Calculated properties

HSE12 run on CdZn2BeSeTe3 (Pm), pressure: 8 GPa finished: calculated energy gap = 2.32 eV
PET-MAD-S 1.6 (machine-learned potential) run on ZnMgPoTe (Cc) finished: volume = 32.5 Å³ per atom
r2SCAN-L run on TiAl2Si2 (titanium aluminum silicide) (P-3m1) finished: volume = 16.8 Å³ per atom
PET-OMat-S (machine-learned potential) run on TiGeO4 (Cmmm), at 5 GPa finished: mean phonon thermal conductivity κph at a temperature of 300 K = 18.21 W/mK, mean κ_lat of the monoisotopic crystal at room temperature = 18.52 W/mK
r2SCAN meta-GGA run on Zn2SeTe (R-3m), on the lattice of Sn2SeTe (remark: doubtful: a control may not isolate what it is meant to, or may not be quite as described) finished: softest optical mode frequency at q = 0 (negative if unstable) = -86.06 cm-1
DFT (PBEsol) run on ScAsS2 (C2/c) finished: density of states within about 0.2 eV of the Fermi energy = 0.201 states/eV per atom
PET-OMAD-S (machine-learned potential) run on VGeSi (I4mm) finished: enthalpy of formation = -0.35 eV/atom
DFT-LDA run on Mg-Pt-In compound Mg3Pt2In (P4/mmm) finished: stiffness matrix element C33 = 114.7 GPa, stiffness matrix element C44 = 25.80 GPa, ν (Hill average) = 0.297, longitudinal sound velocity vl (polycrystalline) = 3.855 km/s, polycrystalline shear wave velocity = 2.071 km/s, Debye temperature from elastic constants = 267.9 K
r2SCAN+D4 run on BeZnSe2 (beryllium zinc selenide) (P-4m2) (remark: without LO-TO splitting) finished: top zone-centre optical mode = 519 cm-1
rMS-RPBEl run on Hf-Pt-Pd-Cu compound HfPtPdCu (I-4m2), +2.4% biaxial strain parallel to (001) finished: volume = 15.5 Å³ per atom
DFT (PBEsol) run on W3VCN3 (Amm2) finished: density of states within about 0.2 eV of the Fermi energy = 0.409 states/eV per atom, Voigt–Reuss–Hill shear modulus = 243.9 GPa, Hill-averaged Young's modulus = 605.5 GPa, ν (Hill average) = 0.241, longitudinal sound velocity vl (polycrystalline) = 7.142 km/s, polycrystalline shear wave velocity = 4.171 km/s
TM run on Mg2Si (magnesium silicide) (Fm-3m), +2% biaxial strain parallel to (111) finished: strain energy per atom = 6.969 meV/atom, average in-plane stress (tensile positive) = 2.599 GPa